DFT results

## O1-NiO2
mTASK results
hole mass (harmonic mean over directions): 3.075 m_e

## Co3PdNi4 (Pmm2)
PET-OMat-S (machine-learned potential) results
lowest optical phonon at the zone centre (negative if imaginary): 72.82 cm⁻¹